Computed values

## Fm-3m LaN(100)/Fm-3m NaI(110) heterostructure
r²SCAN+rVV10 with HSE06 band edges results
VBO (LaN relative to NaI): 2.12 eV
CBO (LaN relative to NaI): -1.71 eV

## SnP3 on β-Ga2O3(100)
r²SCAN with HSE06 band edges results
remark: this method failed its lab check
barrier height ΦBn: 0.69 eV
barrier height ΦBp: 3.49 eV

## SiGe/amorphous ZrxHf1−xO2 (x = 0.6) interface
r²SCAN with hybrid band edges results
remark: a learned potential made the glass; this method failed its lab check
conduction band discontinuity (Zr0.6Hf0.4O2 relative to SiGe): 1.736 eV
valence band discontinuity (hole barrier): 3.017 eV

## P42/mnm TaO2(100) on Fm-3m HfO2(110)
r²SCAN+rVV10 with HSE06 band edges results
remark: this method failed a lab check: a barrier's change between two metals on one substrate
barrier height ΦBn: 0.93 eV
barrier height ΦBp: 4.50 eV

## I4/mmm Ba2HfS4(001) covered by F-43m GaAs(100)
r²SCAN+rVV10 results
work of separation: 0.55 J/m^2
shortest interatomic distance across the interface: 2.38 Å
interface dipole Δ: 1.91 eV

## Im-3m Ta(110) covered by P4/nmm LaOBr(001)
r²SCAN+rVV10 results
remark: this method missed its lab check
bulk static εzz of the film material (z along the film normal): 11.1
bulk high-frequency dielectric constant of the film material along the film normal: 4.27

## Fm-3m Rh(111) covered by P-3m1 Ca(OH)2(0001)
r²SCAN+rVV10 results
remark: an idealized interface; this method failed its lab check
relaxed-ion inverse interface capacitance: -9.0 m²/F
ΔEOT in the static (relaxed-ion) limit: -3.1 Å

## R-3c LaAlO3(01-12) on Fm-3m Pt(100)
r²SCAN+rVV10 results
remark: an idealized interface; this method failed its lab check
frozen-ion inverse interfacial capacitance: 3.1 m²/F
frozen-ion interfacial contribution to the equivalent oxide thickness: 1.1 Å

## antimony replacing silicon at the interface between type-A NiSi2(111) and Si(111), 2D concentration of 1.95×10¹⁴ atoms per cm²
HSE06 results
remark: a nearly equal site gives another shift; a lone dopant may differ; an idealized interface; the same calculation in r2SCAN failed its lab check
segregation energy from bulk Si: -0.71 eV
interfacial segregation energy relative to bulk NiSi2: -1.31 eV
partitioning energy (bulk NiSi2 minus bulk Si): 0.60 eV
Schottky barrier height change for electrons relative to the clean interface: -0.31 eV

## Si1−xGex (x = 0.625)/Si1−xSnx (x = 0.0625), pseudomorphic on Si(001)
HSE06 with spin–orbit coupling results
CBO (Si0.9375Sn0.0625 relative to Si0.375Ge0.625): -0.250 eV
VBO (Si0.375Ge0.625 relative to Si0.9375Sn0.0625): 0.403 eV
calculated energy gap of Si0.375Ge0.625: 0.693 eV
calculated energy gap of Si0.9375Sn0.0625: 0.846 eV

## Pbca PdS2(001)/P4/nmm Ba2OTe(001) heterostructure
r²SCAN+rVV10 with HSE06 band edges results
VBO (PdS2 relative to Ba2OTe): -0.22 eV
CBO (PdS2 relative to Ba2OTe): -1.73 eV

## P63/mmc MoS2(0001)/Fm-3m BaF2(111) heterostructure
r²SCAN+rVV10 with HSE06 band edges results
VBO (MoS2 relative to BaF2): 3.22 eV
CBO (MoS2 relative to BaF2): -4.17 eV

## TaIr/InP(100) contact
r²SCAN with HSE06 band edges results
remark: this method failed its lab check
barrier height ΦBn: 0.25 eV
barrier height ΦBp: 1.09 eV

## P4/nmm SrHCl(001) on R-3 CaSnO3(01-12)
r²SCAN+rVV10 with HSE06 band edges results
VBO (SrHCl relative to CaSnO3): 0.98 eV
CBO (SrHCl relative to CaSnO3): 1.22 eV

## Cmc21 Ag2GeS3(100) on R-3m BaTiF6(11-20)
r²SCAN+rVV10 with HSE06 band edges results
VBO (Ag2GeS3 relative to BaTiF6): 4.52 eV
CBO (Ag2GeS3 relative to BaTiF6): -0.50 eV

## AgInTe2 in I-42d
r²SCAN+rVV10 results
calculated band-gap energy with spin-orbit effects included: 0.37 eV
expt.: band gap 0.93 eV

## MoSi2/CdTe(110) contact
r2SCAN results
areal energy density of the interface: 2.25 J/m^2

## interface between Ag(001) and Nb2C(0001)
r²SCAN+rVV10 results
work of separation: 3.10 J/m^2
Wad (capped at 2γ_metal): 2.59 J/m^2
θc: 0 °
interface spacing: 2.34 Å

## substitutional Mg on the Ga site at the HfN(111)/GaN(0001) interface, 2D concentration of 2.85×10¹⁴ atoms per cm²
HSE06 results
remark: another sort of site lies lower; a lone dopant may differ; an idealized interface; the same calculation in r2SCAN failed its lab check on Si and Ge
Schottky barrier height change for electrons relative to the clean interface: 1.28 eV

## I-42d CuAlTe2(001)/F-43m CuI(100) heterostructure, fit 2
HSE06 results
remark: not checked against measurements
VBO (CuAlTe2 relative to CuI): -0.04 eV
CBO (CuAlTe2 relative to CuI): -0.47 eV

## P63/mmc Co(0001) covered by I41/amd HfSiO4(101)
r²SCAN+rVV10 results
remark: this method missed its lab check
bulk static εzz of the film material (z along the film normal): 11.4
bulk high-frequency dielectric constant of the film material along the film normal: 3.77

## 1L MoTe2/amorphous SiZrO4 interface
r2SCAN results
remark: a learned potential made the glass; this method failed its lab check
insulator density: 3.390 g/cm³
ε_inf (insulator): 2.972

## amorphous Al2O3 with a crystalline NbTaN2 overlayer
r2SCAN results
remark: a learned potential made the glass; this method failed its lab check
EWF: 4.784 eV

## Cmcm NbB(111) on Cmcm Ta3N5(001)
r²SCAN+rVV10 with HSE06 band edges results
remark: this method failed a lab check: a barrier's change between two metals on one substrate
barrier height ΦBn: 0.16 eV
barrier height ΦBp: 2.07 eV